YScS2Br2 (Pmm2)
functional: r2SCAN+rVV10
nearest-neighbour bond length d(Sc–S): 2.59 Å
nearest-neighbour bond length d(Y–S): 2.66 Å
nearest-neighbour bond length d(Sc–Br): 2.67 Å
nearest-neighbour bond length d(Y–Br): 2.79 Å